Computed values

crystal; system; functional; remark; result
second transition state in the aqueous oxidation of the Si-C bond of SiF3-CH2SiH3 (a cluster model of SiC or SiCO) by peracetic acid; "3 further explicit waters, etchant at 1 mol/L, multistep oxidation; at this point: C-O forms, Si-C breaks and O-O breaks"; B3LYP-D4/C-PCM; -; "Si-C distance (bond to the leaving group) 2.012 Å; magnitude of the imaginary frequency 568 cm-1"
Mo(110), with half a layer of O in threefold hollows (2×1); "C atom (bonded to 2 H and 2 C; one of 2 alike) of intact adsorbed BuNH2, coverage 0.89 per nm²"; PBEsol ΔSCF on r²SCAN+rVV10 geometries; "not checked against measurements; the hole is probably overscreened in this small cell"; core-level C 1s binding-energy shift (relative to C bonded to 2 H and 2 C in gaseous BuNH2, a mean over 2 such atoms, after adding the adsorbate-free surface's work function) -0.32 eV
amorphous indium-zinc oxide (1:3 In:Zn); "O atom (bonded to 4 Zn; 3.71 Å from the defect) at interstitial H (charge -1; as H on metal; nearest metals Zn at 1.5 Å, Zn at 1.8 Å, Zn at 2.1 Å, Zn at 2.7 Å and Zn at 3.1 Å)"; HSE06 on r²SCAN geometries; "such values missed their lab check; a learned potential made the glass; usually not the lowest form at this charge"; quadrupole coupling C_Q of ¹⁷O 1.73 MHz
Al₂SiO₅ (amorphous); reaction Al-O + H2 → Al-H + H-O of one molecule with one Al-O bond, at the first-order saddle point, one 1.87 Å Al–O bond taken as typical, attacked Al bonded to 5 O, leaving O to 4 Al angled at 84°, 123°, 138° from the bond; r²SCAN+rVV10; a learned potential made the glass; "imaginary wavenumber with the rest of the glass held still 625 cm-1; distance from the attacked Al to the leaving O 2.92 Å; distance from the attacked Al to the molecule's attacking H 1.64 Å; distance from the molecule's attacking H to the transferred H 1.64 Å; distance from the leaving O to the transferred H 0.98 Å"